Formula & Symmetry & System & Method & Remark & Result \\
\hline
hexagonal CoNi7 & P-6m2 & neutral V_Ni (site 2 of 3), 24-atom supercell & GGA-PBEsol & - & average DOS within approximately ±0.4 eV of the Fermi level 1.481 states/eV per atom; spin polarization ratio near the Fermi energy -69.93 %; M_tot per cell 18.3 Bohr magnetons; maximum local spin moment 1.844 Bohr magnetons \\
Ti2V2GeSi & P4mm & neutral Ge vacancy, 24-atom cell & r²SCAN & - & average DOS within approximately ±0.4 eV of the Fermi level 0.727 states/eV per atom \\
tetragonal Ti2Ru3IrAl2 & P4/mmm & - & LDA & - & average DOS within approximately ±0.4 eV of the Fermi level 0.360 states/eV per atom \\
2H-TaSe2 & - & Pb_Ta, 5.56% Pb substitution & rVV10 & doubtful: the cells may differ in a second way, such as a distortion that only some of them made, so their differences needn't come from the stated change & average DOS within approximately ±0.4 eV of the Fermi level 0.635 states/eV per atom \\
A15 Nb3Sn & Pm-3n & Ga_Sn, sublattice concentration 1/8 & r²SCAN+rVV10+SOC & - & average DOS within approximately ±0.4 eV of the Fermi level 1.104 states/eV per atom \\
h-GaTe & - & Pd_Ga, sublattice concentration 1/16 & HSE06+D3(BJ) & - & average DOS within approximately ±0.4 eV of the Fermi level 0.091 states/eV per atom \\
monoclinic Zr3Pt4Si4 & C2/m & Ga_Si (next to 6 Pt and 3 Zr), sublattice concentration 1/12 & SOGGA & - & average DOS within approximately ±0.4 eV of the Fermi level 0.357 states/eV per atom \\
MgZn2Al2 & I4/mmm & - & GGA-PBEsol & - & average DOS within approximately ±0.4 eV of the Fermi level 0.315 states/eV per atom \\
Ti4PdCu & P2/m & - & GGA-PBEsol & doubtful: it relaxed to a cell whose proportions differ from the given one's by over 8% & average DOS within approximately ±0.4 eV of the Fermi level 0.739 states/eV per atom \\
A15 V3Co & - & Ca_V, sublattice concentration 1/24 & GGA-PBEsol & - & average DOS within approximately ±0.4 eV of the Fermi level 0.992 states/eV per atom \\
orthorhombic LaTiO3 & Pnma & Bi substituting for Ti, 1 in 8 & GGA-PBEsol & - & average DOS within approximately ±0.4 eV of the Fermi level 0.486 states/eV per atom \\
orthorhombic Ti3Mo2Pt & Cmmm & - & r²SCAN+SOC & - & average DOS within approximately ±0.4 eV of the Fermi level 0.791 states/eV per atom \\
trigonal HfTa2Nb3C6 & P3m1 & neutral V_Ta (site 2 of 2), 48-atom supercell & r²SCAN+SOC & - & average DOS within approximately ±0.4 eV of the Fermi level 0.291 states/eV per atom \\
tetragonal LaCu3Ga4 & P4/mmm & neutral H_i, 32-atom supercell & GGA-PBEsol & - & average DOS within approximately ±0.4 eV of the Fermi level 0.420 states/eV per atom \\
monoclinic Y2Au2SiGe & Cm & - & SCAN+rVV10 & doubtful: the average over energy may be far from the value at the Fermi level itself, and can even change the other way & average DOS within approximately ±0.4 eV of the Fermi level 0.352 states/eV per atom \\
orthorhombic Sr2Au & Pnnm & - & HSE & - & average DOS within approximately ±0.4 eV of the Fermi level 0.552 states/eV per atom \\
monoclinic Ga2B3N3As2 & Cm & Ge_As (3-fold site), 16.7% Ge substitution & HSE & - & average DOS within approximately ±0.4 eV of the Fermi level 0.054 states/eV per atom \\
tetragonal NbZn2Ga & P4/mmm & - & HSE & - & average DOS within approximately ±0.4 eV of the Fermi level 0.178 states/eV per atom \\
Fe3Pt5 & P2/m & Ni substituting for Fe (next to 2 Fe and 10 Pt), 1 in 12 & GGA-PBEsol & - & average DOS within approximately ±0.4 eV of the Fermi level 0.928 states/eV per atom; spin polarization ratio near the Fermi energy 2.95 %; M_tot per cell 2.442 Bohr magnetons; maximum local spin moment 3.141 Bohr magnetons \\
trigonal Sr3TaTi2O9 & P-3m1 & neutral Sr_Ti, 45-atom supercell & N12 & - & average DOS within approximately ±0.4 eV of the Fermi level 0.155 states/eV per atom \\
tetragonal Sc12ZnIn3 & P4/mmm & Sn_In (site 2 of 2), sublattice concentration 1/6 & GGA-PBEsol & - & average DOS within approximately ±0.4 eV of the Fermi level 1.417 states/eV per atom \\
monoclinic Y3Ag2Al & C2/m & - & GGA-PBEsol & - & average DOS within approximately ±0.4 eV of the Fermi level 0.808 states/eV per atom; shear modulus (VRH average) 28.81 GPa; Young's modulus (Voigt–Reuss–Hill average) 76.39 GPa; VRH Poisson's ratio 0.326; polycrystalline longitudinal elastic wave velocity vl 4.269 km/s; aggregate shear-wave velocity VS 2.171 km/s \\
orthorhombic Mg8Ag2In & Imm2 & - & r²SCAN & - & average DOS within approximately ±0.4 eV of the Fermi level 0.312 states/eV per atom \\
monoclinic MgAu5Ag2 & C2/m & Zn_Mg, sublattice concentration 1/4 & r²SCAN & - & average DOS within approximately ±0.4 eV of the Fermi level 0.270 states/eV per atom \\
WC-type NbN & P-6m2 & La_Nb, sublattice concentration 1/18 & vdW-DF3-opt1 & - & average DOS within approximately ±0.4 eV of the Fermi level 0.237 states/eV per atom \\
monoclinic IrNiSe4 & C2/m & Te_Se (next to 2 Ir and 1 Ni), sublattice concentration 1/24 & r²SCAN+rVV10 & - & average DOS within approximately ±0.4 eV of the Fermi level 0.409 states/eV per atom \\
Ti4NiAgAl6 & Imm2 & neutral O interstitial, 24-atom cell & optB86b-vdW & - & average DOS within approximately ±0.4 eV of the Fermi level 0.597 states/eV per atom \\
YbCoIn5 & P4/mmm & neutral Yb vacancy, 28-atom cell & r²SCAN & doubtful: the average over energy may be far from the value at the Fermi level itself, and can even change the other way & average DOS within approximately ±0.4 eV of the Fermi level 1.192 states/eV per atom \\
tetragonal Ti4ZnGe7 & I-4m2 & Si_Ge (site 3 of 5), 14.3% Si substitution & HSE & - & average DOS within approximately ±0.4 eV of the Fermi level 0.308 states/eV per atom \\
SrAg2BiF8 & P-1 & neutral F vacancy (next to 1 Ag, 1 Bi and 1 Sr), 36-atom cell & r²SCAN & doubtful: the average over energy may be far from the value at the Fermi level itself, and can even change the other way & average DOS within approximately ±0.4 eV of the Fermi level 0.532 states/eV per atom \\
monoclinic Ti3SnC & C2/m & vanadium on the titanium site (site 2 of 2), sublattice concentration 1/18 & optB88-vdW & - & average DOS within approximately ±0.4 eV of the Fermi level 0.961 states/eV per atom \\
orthorhombic Pt16Au2Ag9 & Imm2 & close dopant pair & r²SCAN & - & average DOS within approximately ±0.4 eV of the Fermi level 0.862 states/eV per atom; E(pair) − E(isolated defects) -0.020 eV \\